Simulation summary

transition-state theory on r²SCAN+rVV10 (no better than guessing on published processes) gives the initial uptake of bis(cyclopentadienyl)dihydridomolybdenum after the inhibitor (dimethylamino)trimethylsilane (100 Pa; a layer with a one-molecule gap in each cell wherever it stays) on pair of bare Mo(110) and, as its reference, amorphous SiO₂ with 4.1 OH/nm² (precursor gas at 10 Pa) (remark: this method missed its lab check on sticking probabilities; first steps on ideal surfaces, not a film's selectivity; one patch of a glass that a learned potential made; the slab has a lower form; this approach missed its lab check on selectivity; uptake on Mo(110) may be too high; uptake on SiO2 is rough) a base-10 logarithm of the uptake rate on Mo(110) relative to SiO₂ at 150 °C of 26.0 and a base-10 logarithm of the uptake rate on Mo(110) relative to SiO₂ at 250 °C of 21.9.